Simulation summary

Calculations on the gas-phase ion-pair formation e⁻ + GeMe2(vinyl) → GeMe(vinyl)⁺ + CH3⁻ + e⁻ with ωB97M-V//ωB97X-D3(BJ) (remark: not checked against measurements) yield a thermochemical threshold energy at 0 K of 9.73 eV.
With r2SCAN-D4//ωB97X-D3(BJ), we obtain for the gas-phase dissociative electron attachment e⁻ + GaF(OH) → GaF + OH⁻ (remark: not checked against measurements) a thermochemical threshold energy at 0 K of 0.42 eV.
With ωB97M-V//ωB97X-D3(BJ), we obtain for the electron-attachment-induced cleavage of vapor-phase InBr2I into neutral InBr2 and the atomic iodine anion (remark: not checked against measurements) a thermochemical threshold energy at 0 K of -0.40 eV.
With ωB97M-V//ωB97X-D3(BJ), we obtain for the gas-phase dissociative ionization e⁻ + GaMe3(C2H4) → GaMe2(C2H4)⁺ + CH3 + 2 e⁻ (remark: not checked against measurements) a thermochemical threshold energy at 0 K of 8.61 eV.
Calculations on the Br-loss channel forming InF2⁻ in DEA to gaseous InF2Br with CCSD(T)//ωB97X-D3(BJ) (remark: not checked against measurements) yield a thermochemical threshold energy at 0 K of -0.07 eV.
With B2GP-PLYP-D3(BJ)//ωB97X-D3(BJ), we obtain for the I-loss channel forming SiH2Br⁻ in DEA to gaseous SiH2BrI (remark: not checked against measurements) a thermochemical threshold energy at 0 K of 1.21 eV.
Calculations on the gas-phase dissociative electron attachment e⁻ + SnH2Br → SnH2 + Br⁻ with ωB97M-V//ωB97X-D3(BJ) (remark: not checked against measurements) yield a thermochemical threshold energy at 0 K of -0.98 eV.
With B2GP-PLYP-D3(BJ)//ωB97X-D3(BJ), we obtain for the gas-phase dissociative ionization e⁻ + Mg(allyl)2 → Mg(allyl) + allyl⁺ + 2 e⁻ (remark: not checked against measurements) a thermochemical threshold energy at 0 K of 10.16 eV.
Calculations on the gas-phase dissociative electron attachment e⁻ + Al(NH3) → Al⁻ + NH3 with B2GP-PLYP-D3(BJ)//ωB97X-D3(BJ) (remark: not checked against measurements; a structure keeps a stray imaginary mode) yield a thermochemical threshold energy at 0 K of 0.17 eV.
With PBE0-D3(BJ)//ωB97X-D3(BJ), we obtain for the gas-phase dissociative electron attachment e⁻ + ZrF(OH) → ZrF⁻ + OH (remark: not checked against measurements; a ground state's spin is unsure) a thermochemical threshold energy at 0 K of 4.62 eV.
With PBE0-D3(BJ)//ωB97X-D3(BJ), we obtain for the gas-phase electron-impact dissociative ionization e + HfF(OH)2 → Hf(OH)2⁺ + F + 2e (remark: not checked against measurements) a thermochemical threshold energy at 0 K of 13.09 eV.
With ωB97M-V//ωB97X-D3(BJ), we obtain for the gas-phase dissociative ionization e⁻ + Ti(SiMe3)Cl3 → Ti(SiMe3)Cl2 + Cl⁺ + 2 e⁻ (remark: not checked against measurements) a thermochemical threshold energy at 0 K of 17.38 eV.
With r2SCAN-D4//ωB97X-D3(BJ), we obtain for the gas-phase dissociative ionization e⁻ + CoS2 → CoS⁺ + S + 2 e⁻ (remark: not checked against measurements; a ground state's spin is unsure) a thermochemical threshold energy at 0 K of 11.21 eV.
Calculations on the gas-phase ion-pair formation e⁻ + HfF4(NCMe) → HfF4⁻ + MeCN⁺ + e⁻ (NCMe: acetonitrile) with r2SCAN-D4//ωB97X-D3(BJ) (remark: not checked against measurements) yield a thermochemical threshold energy at 0 K of 12.06 eV.
Calculations on the gas-phase electron-impact dissociative ionization e + XeF2 → XeF⁺ + F + 2e with r2SCAN-D4//ωB97X-D3(BJ) (remark: not checked against measurements) yield a thermochemical threshold energy at 0 K of 13.05 eV.
With B2GP-PLYP-D3(BJ)//ωB97X-D3(BJ), we obtain for the gas-phase dissociative ionization e⁻ + SnH2(OMe)2 → SnH(OMe)2 + H⁺ + 2 e⁻ (remark: not checked against measurements) a thermochemical threshold energy at 0 K of 16.56 eV.
With B2GP-PLYP-D3(BJ)//ωB97X-D3(BJ), we obtain for the gas-phase dissociative ionization e⁻ + MoO(NMe2) → Mo(NMe2) + O⁺ + 2 e⁻ (remark: not checked against measurements) a thermochemical threshold energy at 0 K of 20.55 eV.
With CCSD(T)//ωB97X-D3(BJ), we obtain for the gas-phase dissociative electron attachment e⁻ + NHEt → C2H5 + NH⁻ (parent molecule: ethylaminyl radical) (remark: not checked against measurements) a thermochemical threshold energy at 0 K of 2.99 eV.
Calculations on electron attachment to an isolated WO2(NH2)2 molecule with dissociation into neutral WO2(NH2) and the NH2⁻ anion with B2GP-PLYP-D3(BJ)//ωB97X-D3(BJ) (remark: not checked against measurements) yield a thermochemical threshold energy at 0 K of 3.74 eV.
With ωB97M-V//ωB97X-D3(BJ), we obtain for the gas-phase dissociative electron attachment e⁻ + InCl(OtBu) → In(OtBu)⁻ + Cl (remark: not checked against measurements) a thermochemical threshold energy at 0 K of 1.93 eV.
Calculations on dissociative ionization of gaseous MoBr(CO)4 by electron impact to give MoBr(CO)3 + CO⁺ + 2 e⁻ with r2SCAN-D4//ωB97X-D3(BJ) (remark: not checked against measurements) yield a thermochemical threshold energy at 0 K of 15.04 eV.
Calculations on the gas-phase dissociative electron attachment e⁻ + GaF2I → GaF2⁻ + I with PBE0-D3(BJ)//ωB97X-D3(BJ) (remark: not checked against measurements) yield a thermochemical threshold energy at 0 K of 0.13 eV.
With PBE0-D3(BJ)//ωB97X-D3(BJ), we obtain for the gas-phase dissociative ionization e⁻ + SiF(OMe)2 → SiF(OMe) + OCH3⁺ (rearranged) + 2 e⁻ (remark: not checked against measurements) a thermochemical threshold energy at 0 K of 10.13 eV.
With r2SCAN-D4//ωB97X-D3(BJ), we obtain for the gas-phase dissociative electron attachment e⁻ + SnH3Et → SnH2Et⁻ + H (remark: not checked against measurements) a thermochemical threshold energy at 0 K of 1.39 eV.
Calculations on the electron-induced heterolytic cleavage PHCl2 → PHCl⁺ + Cl⁻ in the gas phase with r2SCAN-D4//ωB97X-D3(BJ) (remark: not checked against measurements) yield a thermochemical threshold energy at 0 K of 8.98 eV.
With B2GP-PLYP-D3(BJ)//ωB97X-D3(BJ), we obtain for the gas-phase electron-impact dissociative ionization e + SiH2(C2H4) → SiH2⁺ + C2H4 + 2e (remark: not checked against measurements) a thermochemical threshold energy at 0 K of 10.82 eV.
With ωB97M-V//ωB97X-D3(BJ), we obtain for the Co(CO)2(N2)⁻ + NO channel of dissociative attachment to Co(CO)2(NO)(N2) in the gas phase (remark: not checked against measurements; the double hybrid and the other functionals disagree; spin-contaminated) a thermochemical threshold energy at 0 K of 0.61 eV.
With PBE0-D3(BJ)//ωB97X-D3(BJ), we obtain for O⁺ fragment ion production via e⁻ + Ir(O)H2 → IrH2 + O⁺ + 2e⁻ in the gas phase (remark: not checked against measurements) a thermochemical threshold energy at 0 K of 18.30 eV.
With r2SCAN-D4//ωB97X-D3(BJ), we obtain for the gas-phase electron-impact dissociative ionization e + InH2(PH3) → InH2⁺ + PH3 + 2e (remark: not checked against measurements) a thermochemical threshold energy at 0 K of 7.19 eV.
With r2SCAN-D4//ωB97X-D3(BJ), we obtain for the electron-attachment-induced cleavage of vapor-phase GaF3(C2H4) into neutral GaF2(C2H4) and the atomic fluorine anion (remark: not checked against measurements) a thermochemical threshold energy at 0 K of 1.79 eV.
With CCSD(T)//ωB97X-D3(BJ), we obtain for the formation of the CF3CH⁺/H⁻ ion pair (cation rearranged) in electron collisions with free CF3CH2 molecules (parent molecule: 2,2,2-trifluoroethyl radical) (remark: not checked against measurements) a thermochemical threshold energy at 0 K of 11.86 eV.
With CCSD(T)//ωB97X-D3(BJ), we obtain for dissociative ionization of gaseous AlCl2(OH2) by electron impact to give AlCl2 + H2O⁺ + 2 e⁻ (remark: not checked against measurements) a thermochemical threshold energy at 0 K of 13.36 eV.